First-principles data

compound  space group  functional  result
Tl2PuTe2O8  P-1  r2SCAN+rVV10  E_hull 61 meV per atom; cohesive energy per atom 4.39 eV per atom; volumetric mass density 7.49 g/cc; formation energy with SOC -1.594 eV per atom
Na6SnI8  Fm-3m  r2SCAN+rVV10 shifted to the HSE06 gap  n∞ 2.02; electronic contribution to the dielectric constant 4.07; index of refraction n for 589 nm light 2.11; constringence 14; E_onset (direct absorption, α = 1/μm) 3.58 eV; theoretical energy difference ΔE (absorption onset minus band gap) 0.22 eV
Rb3K2InCl6  C2/m  r2SCAN+rVV10 shifted to the HSE06 gap  n∞ 1.66; electronic contribution to the dielectric constant 2.76; index of refraction n for 589 nm light 1.70; birefringence Δn at long wavelengths 0.003; birefringence at 589 nm 0.002; constringence 26
Pt2Cu2P  Ccc2  r2SCAN  Pt 5d PDOS per atom integrated over occupied states 9.0; DOS-weighted average of E − EF over occupied Pt 5d states -3.51 eV; Cu 3d PDOS per atom integrated over occupied states 9.7; DOS-weighted average of E − EF over occupied Cu 3d states -2.95 eV; P 3p PDOS per atom integrated over occupied states 3.8; DOS-weighted average of E − EF over occupied P 3p states -5.85 eV
SrPdAg  Cmcm  r2SCAN  real part ε1 of the complex permittivity for 633 nm light -4.5; optical dielectric constant (imaginary part, 633 nm) 8.1
CeYAl2O6  Imm2  r2SCAN+U  E_hull 25 meV per atom; volumetric mass density 6.01 g/cc
Cs3Dy3HfS8  R-3m  r2SCAN+rVV10  me* 0.55 m_e
KIn2NpI6  R3  r2SCAN+rVV10  local magnetic moment on Np 3.85 μB
CaScPt2Ga2  P-3m1  r2SCAN  shortest Pt–Ga bond length 2.52 angstrom; shortest Sc–Pt bond length 2.89 angstrom; shortest Ca–Ga bond length 3.24 angstrom
Y7Hf  Fm-3m  r2SCAN  atomic volume 31.8 A^3/atom
C14H15BrClN3O3  P-1  r2SCAN+rVV10  C 2p PDOS per atom integrated over occupied states 2.5; occupied C 2p band centre relative to the VBM -5.91 eV; H 1s PDOS per atom integrated over occupied states 0.7; occupied H 1s band centre relative to the VBM -6.11 eV; O 2p PDOS per atom integrated over occupied states 4.6; occupied O 2p band centre relative to the VBM -4.72 eV
C6H3ONCl4  P-1  HSE06  theoretical Eg^dir 3.35 eV; theoretical energy gap including spin-orbit interaction 3.15 eV
Na4PoS  I41/amd  r2SCAN+rVV10  E_hull 35 meV per atom; cohesive energy per atom 2.75 eV per atom; volumetric mass density 3.30 g/cc; formation energy with SOC -1.036 eV per atom
Ni2GeP  Pbcm  r2SCAN  3d-projected local density of states at the Fermi level per eV per nickel atom 0.53; 4s-projected local density of states at the Fermi level per eV per germanium atom 0.059; 4p-projected local density of states at the Fermi level per eV per germanium atom 0.33; 3p-projected local density of states at the Fermi level per eV per phosphorus atom 0.35
ScPt2Au  I-4m2  r2SCAN  ⟨ε2^inter⟩ (800–2500 nm) 23
Nb4VW3  Pmmm  r2SCAN  Bader partial charge averaged over Nb sites 0.53 e; Bader partial charge averaged over V sites 0.34 e; Bader partial charge averaged over W sites -0.82 e
C18H30N12NiO8S6  P-1  r2SCAN+rVV10  enthalpy of formation -0.30 eV per atom
Rb3Tl3As2  Cmcm  r2SCAN+rVV10  interband imaginary permittivity ε″ at 3 eV 11; interband imaginary permittivity ε″ at 5 eV 4.2
TiVW  P4/nmm  r2SCAN  reflectivity for light of wavelength 450 nm 51 %; reflectivity for light of wavelength 550 nm 55 %; reflectivity for light of wavelength 633 nm 58 %; reflectivity for light of wavelength 650 nm 58 %
Ga3Sn  Cmcm  r2SCAN  interband imaginary permittivity ε″ at 0.5 eV 144; interband imaginary permittivity ε″ at 0.75 eV 95; interband imaginary permittivity ε″ at 1 eV 48; interband imaginary permittivity ε″ at 1.25 eV 40; interband imaginary permittivity ε″ at 1.5 eV 33; interband imaginary permittivity ε″ at 2 eV 23
HfCo2Au  P4/mmm  r2SCAN  real part ε1 of the complex permittivity for 633 nm light 15; optical dielectric constant (imaginary part, 633 nm) 35
Zr6PtSi2  P-62m  r2SCAN  C_abs/V of a small sphere in water (400–700 nm) 15 μm²/μm³; C_abs/V of a small sphere in water (700–1350 nm) 4.8 μm²/μm³
LiTaO3  P4mm  r2SCAN  E_coh (SOC) 6.37 eV per atom
Au2CuGa  Amm2  r2SCAN  enthalpy of formation -0.09 eV per atom